formula; space group; case; method; remark; result; measured
monoclinic Sr2ScInO4F2 (111) surface; No. 14; -; DFT-r2SCAN; perhaps lowered by a distortion; surface energy 0.94 J/m^2; -
cubic Sb3TeSe3; No. 217; -; r2SCAN+rVV10; -; "D_calc 5.93 g/cm^3; formation energy ΔEcp relative to the most competing phases 90 meV per atom; cohesive energy per atom 2.86 eV per atom; N(EF) 0.31 per eV per atom"; -
orthorhombic Cu24PbGe7; No. 44; -; DFT-r2SCAN; -; net magnetization 0.00 μB/atom; -
ZnSnN2; Pmc21; (010) surface; DFT-r2SCAN; -; surface energy 0.99 J/m^2; -
monoclinic K16BiV15O48; No. 6; -; DFT-r2SCAN; -; volume per atom 15.8 Å³ per atom; -
W2Co3Si; P63/mmc; (20-23) surface, no spin; DFT-PBEsol; -; surface energy 3.41 J/m^2; -
tetragonal BaThSbS (001) surface; No. 129; -; r2SCAN+rVV10; -; surface energy 0.46 J/m^2; -
monoclinic GdY16ScGa6O36; No. 8; -; DFT-r2SCAN; -; "D_calc 5.50 g/cm^3; formation energy ΔEcp relative to the most competing phases 16 meV per atom; cohesive energy per atom 6.65 eV per atom"; -
tetragonal Pt5SnSi (111) surface; No. 123; -; DFT-r2SCAN; -; E_vac − EF 5.00 eV; -
trigonal K7La5H2O10 (0001) surface; No. 164; -; DFT-r2SCAN; -; surface energy 0.60 J/m^2; -
LaTa2N4; Cmcm; -; DFT-r2SCAN; -; formation enthalpy -1.47 eV per atom; -
tetragonal Sr2ScGaSiO3; No. 129; -; r2SCAN+rVV10; -; volume per atom 16.7 Å³ per atom; -
cubic Ba2HfOsO6; No. 225; -; DFT-PBEsol; -; "D_calc 9.11 g/cm^3; N(EF) 0.21 per eV per atom"; -
triclinic Tl4SiCS6; No. 2; -; r2SCAN+rVV10; -; volume per atom 24.9 Å³ per atom; -
orthorhombic TbNiGe; No. 62; -; DFT-r2SCAN; -; "elastic shear modulus 61 GPa; tensile modulus 155 GPa"; -
tetragonal ZrNbN2; No. 129; -; DFT-r2SCAN; -; computed bandgap 0.00 eV; -
Ti2Ta2C2Bi; P63/mmc; -; DFT-r2SCAN; -; bulk modulus 172 GPa; -
GeSb2Se4; R3m; -; r2SCAN+D4; -; net magnetization 0.00 μB/atom; -
trigonal Zr3CdC2Te; No. 156; -; DFT-r2SCAN; -; "D_calc 6.98 g/cm^3; cohesive energy per atom 5.88 eV per atom; N(EF) 0.337 per eV per atom"; -
triclinic Cu2InAlSe3S (010) surface; No. 1; -; DFT-r2SCAN; -; surface energy 0.45 J/m^2; -
MgRuSi; Fdd2; elements: metals; DFT-r2SCAN; -; lowest energy change on exchanging the positions of two dissimilar atoms -0.36 eV; -
monoclinic HfNb3Se2; No. 8; -; r2SCAN+rVV10; -; volume per atom 20.2 Å³ per atom; -
Fe2O3; C2/m; -; r2SCAN+U; -; bulk modulus 173 GPa; Fe2O3 (hematite, R-3c): bulk modulus = 207 GPa (298 K, adiabatic, polycrystalline average)
orthorhombic Zr5W3Re4Si6 (010) surface; No. 38; -; DFT-r2SCAN; -; surface energy 2.65 J/m^2; -
rhombohedral PdHfTi2S6; No. 148; -; DFT-r2SCAN; -; net magnetization 0.00 μB/atom; -
monoclinic Ce2W3O12; No. 15; -; DFT-HSE06; the magnetic order is undecided; net magnetization 0.12 μB/atom; -
hexagonal MgAu2Ga (21-30) surface; No. 194; -; DFT-r2SCAN; -; E_vac − EF 4.39 eV; -
triclinic PbCu16In8B7Se31Cl; No. 1; -; r2SCANh; -; computed bandgap 1.51 eV; -
trigonal ScAl3Te6 (30-31) surface; No. 163; -; r2SCAN+rVV10; may be polar; surface energy 0.40 J/m^2; -
monoclinic MgUHf22O24N16; No. 6; gap: own, wavelength: 589, thickness: 500; r2SCAN with independent particles and r2SCANh's gap, at 589 nm; -; "refractive index n at 589 nm (below the direct band gap) 2.28; birefringence Δn at 589 nm for a photon energy below the direct gap 0.188"; -
orthorhombic Pt5Al2Ge; No. 55; -; DFT-r2SCAN; -; volume per atom 14.8 Å³ per atom; -
cubic Ra2InTaO6; No. 225; -; DFT-r2SCAN; -; bulk modulus 154 GPa; -